DFT results

compound, system, theory, remark, "common logarithm of the fraction of sites occupied by the intact molecule at equilibrium at 250 °C, disregarding reactions"
amorphous Si3N4 with 4.3 NH2 and 4.3 NH per nm², "methanethiol adsorbed, 1.16 nm² cell, gas at 10 Pa", transition-state theory on ωB97M-V//r2SCAN+rVV10, not checked against measurements; one patch of a glass that a learned potential made; the slab has a lower form, -6.9
"methylated amorphous SiO2 (a model of SiOCH), with 2.8 Si-CH3 and 1.4 OH per nm²", "butanoic acid adsorbed, 1.45 nm² cell, gas at 10 Pa", transition-state theory on optB88-vdW//r2SCAN+rVV10, not checked against measurements; one patch of a glass that a learned potential made; the slab may have a lower form, -3.7